At the DFT (r2SCAN) level, Li2SrHfO4 (I-42m) shows a strain at the best match to Si(001) that keeps its symmetry of 0.4 %, a smallest cell that fits Si(001) within 2% of 30 Å², a strain at the best simple match to Si(001) that keeps its symmetry of 0.4 % and a strain at the best simple match to Si(001) of 0.4 %.
According to DFT (r2SCAN), the beryllium zinc phosphide BeZn2P2 (I-42d) has a strain at the best match to Si(001) that keeps its symmetry of 2.1 %, a strain at the best simple match to Si(001) that keeps its symmetry of 2.1 % and a strain at the best simple match to Si(001) of 2.1 %.
At the DFT (r2SCAN) level, ZnGa2GeP4 (I-42m) shows a strain at the best match to Si(001) that keeps its symmetry of 0.1 %, a smallest cell that fits Si(001) within 2% of 30 Å², a strain at the best simple match to Si(001) that keeps its symmetry of 0.1 % and a strain at the best simple match to Si(001) of 0.1 %.
At the DFT (r2SCAN) level, gallium arsenide (GaAs) shows a strain at the best match to Si(001) that keeps its symmetry of 3.9 %, a smallest cell that fits Si(001) within 2% of 133 Å², a strain at the best simple match to Si(001) that keeps its symmetry of 3.9 % and a strain at the best simple match to Si(001) of 3.9 %.
According to DFT (r2SCAN), SrLaScSiO6 (F-43m) has a strain at the best match to Si(001) that keeps its symmetry of 0.1 %, a smallest cell that fits Si(001) within 2% of 30 Å², a strain at the best simple match to Si(001) that keeps its symmetry of 0.1 % and a strain at the best simple match to Si(001) of 0.1 %.
According to DFT (r2SCAN), the strontium scandium oxide Sr3Sc2O6 (I4/mmm) has a strain at the best match to Si(001) that keeps its symmetry of 5.1 %, a smallest cell that fits Si(001) within 2% of 133 Å², a strain at the best simple match to Si(001) that keeps its symmetry of 5.1 % and a strain at the best simple match to Si(001) of 5.1 %.